DFT results

Calculations on H$_{\mathrm{i}}$–H$_{\mathrm{i}}$ in h-boron nitride (at the measured lattice, charge -1, spin 1/2, about C2h symmetry, nucleus: N with 3 B at 1.43 to 1.49 Å, 2.25 Å from the atom with the most spin, mean of 4 alike) with HSE06 hybrid DFT (remark: this charge is never the stable one) yield a net p spin on the atom (in its PAW sphere) of 0.021 electrons.
Calculations on HfI$_4$ on the Si(100)-(2×1):H surface, one H on every dimer atom (0.85 intact molecules per nm²) with rev-vdW-DF2//r²SCAN+rVV10 (remark: not checked against measurements) yield an adsorption energy (negative if bound) of -0.47 eV.
Calculations on the reaction CH3CO* → CH3C* + O* on Pt(111) with harmonic transition-state theory on optB88-vdW//rev-vdW-DF2 (remark: the same calculation in rev-vdW-DF2 missed its lab check on barriers) yield a log10 of the forward rate constant in s⁻¹ (200 °C) of -9.6, a log10 of the forward rate constant in s⁻¹ (300 °C) of -5.8, a log10 of the forward rate constant in s⁻¹ (400 °C) of -3.1 and a log10 of the backward rate constant in s⁻¹ (300 °C, per site at unit coverages) of -1.8.
Calculations on gaseous ZrMeCl (name: chloro(methyl)zirconium) with B2GP-PLYP-D3(BJ)//ωB97X-D3(BJ) (remark: not checked against measurements; a ground state's spin is unsure; spin-contaminated) yield a vertical electron affinity of 0.82 eV and an adiabatic electron affinity of 1.00 eV.
Calculations on gaseous Nb(OEt) (name: ethoxoniobium) with r²SCAN-D4//ωB97X-D3(BJ) (remark: not checked against measurements) yield a vertical ionization energy of 6.56 eV, an adiabatic ionization energy of 6.09 eV, a vertical electron affinity of 0.44 eV, an adiabatic electron affinity of 0.47 eV and an anion vertical detachment energy of 0.49 eV.
Calculations on an In atom (bonded to 6 O; 3.82 Å from the defect) at an O vacancy holding two H (charge +2; as one H on metal and a hydroxyl; the missing O was bonded to 1 In and 2 Zn; nearest metals Zn at 1.9 Å, In at 2.2 Å, Zn at 2.4 Å, In at 3.1 Å and Zn at 3.6 Å) in amorphous indium gallium zinc oxide with an atomic ratio of In:Ga:Zn = 2:1:3 with LAK on r²SCAN geometries (remark: such values missed their lab check, which had only other elements; a learned potential made the glass) yield a quadrupole coupling C_Q of ¹¹⁵In of -76 MHz.
Calculations on phenol adsorbed on bare cubic TaN(100), distorted (0.65 intact molecules per nm²) with rev-vdW-DF2 (remark: the thin slab distorts; the surface is metastable, as it has a lower form) yield a shortest bond from adsorbate C to surface Ta of 2.34 Å.
With r2SCAN meta-GGA, we obtain for an O atom (bonded to 3 In and 1 Zn; 2.98 Å from the defect) at interstitial H (charge +1; as a hydroxyl; nearest metals Zn at 2.4 Å, Zn at 2.5 Å, In at 2.8 Å, Ga at 3.0 Å and In at 3.1 Å) in amorphous indium gallium zinc oxide with an atomic ratio of In:Ga:Zn = 2:1:2 (remark: such values missed their lab check; a learned potential made the glass) a quadrupole coupling C_Q of ¹⁷O of -3.31 MHz and a field-gradient asymmetry η of 0.78.
Calculations on BCl$_3$(a) → BCl$_2$(a) + Cl(a) on the Ni(111) facet with optB88-vdW//rev-vdW-DF2 (remark: not checked against measurements) yield a reaction energy (each species adsorbed separately) of -0.73 eV.
With r2SCAN meta-GGA, we obtain for a Ga atom (bonded to 5 O; 3.15 Å from the defect) at an O vacancy (charge +2; the missing O was bonded to 2 In and 1 Ga; nearest metals Ga at 2.4 Å, In at 2.6 Å, Ga at 3.2 Å, In at 3.3 Å and Zn at 3.4 Å) in amorphous indium gallium zinc oxide with an atomic ratio of In:Ga:Zn = 3:1:2 (remark: such values missed their lab check; a learned potential made the glass) a quadrupole coupling C_Q of ⁷¹Ga of 20.6 MHz and a field-gradient asymmetry η of 0.84.
Calculations on antipolar orthorhombic (Pbca) HfO2 with La on 12.5% of the cation sites and Nb on 12.5% of the cation sites (stress-free, one quasi-random Hf24La4Nb4O64 cell) with DFT-LDA (remark: not checked against measurements) yield a shortest edge of the pseudocubic cell of 5.020 Å, a middle edge of the pseudocubic cell of 5.066 Å and a longest edge of the pseudocubic cell of 5.216 Å.
Calculations on the gas-phase electron-impact dissociative ionization Fe(CO)$_3$(PH$_3$) + e⁻ → PH$_3$⁺ + Fe(CO)$_3$ + 2e⁻ with r²SCAN-D4//ωB97X-D3(BJ) (remark: not checked against measurements; a ground state's spin is unsure) yield a thermochemical threshold energy at 0 K of 11.00 eV.
Calculations on the band of the rock of AsH2 bonded to Si (one mode per cell) at the reacting site after the step AsH3(g) → AsH2* + H* (at the two atoms of one dimer (bare Si and bare Si)) on clean Si0.5Ge0.5(001)-2×1 (cell area 2.5 nm²) with DFT (PBEsol) (remark: not checked against measurements; the product may have lower forms) yield an infrared intensity (per cell, field normal to the surface) of 2.7 km/mol.
With HSE06 on r²SCAN geometries, we obtain for heavily doped Ge (Fd-3m) with As substituting for 1.56% of the host atoms (6.8×10²⁰ cm⁻³) (neutral dopants in a periodic supercell, undoped r2SCAN lattice parameters, without SOC, CBM taken at L) (remark: not checked against measurements) a shift of the valence band edge on doping (aligned at the host's cores) of -0.064 eV, a spectral weight kept by the valence band edge of 99 %, a share of the valence band edge on As of 1.3 %, a shift of the conduction band edge on doping (aligned at the host's cores) of -0.107 eV, a spectral weight kept by the conduction band edge of 97 % and a share of the conduction band edge on As of 1.9 %.
Calculations on the initial uptake of bis(tert-butylimido)bis(dimethylamido)molybdenum after the inhibitor acetic acid (100 Pa; a full layer wherever it stays) on bare Mo(110) vs. a-SiO$_2$ (4.1 OH/nm²) (precursor pressure of 10 Pa) with transition-state theory on rev-vdW-DF2//r²SCAN+rVV10 (no better than guessing on published processes) (remark: this method missed its lab check on sticking probabilities; first steps on ideal surfaces, not a film's selectivity; one patch of a glass that a learned potential made; the slab has a lower form; this approach missed its lab check on selectivity; uptake on SiO2 is rough) yield a log10 of the uptake rate on Mo(110) over that on SiO2 (150 °C) of -9.4.
With optB88-vdW//rev-vdW-DF2, we obtain for the step in which adsorbed Ta(CH$_3$)$_3$Cl$_2$ and adsorbed SiH$_3$ react to give adsorbed Ta(CH$_3$)$_3$Cl and adsorbed SiH$_3$Cl on Si-terminated TaSi$_2$(10$\bar{1}$2) (remark: this method puts whole depositions too far uphill) a reaction energy (each species adsorbed separately) of 0.49 eV.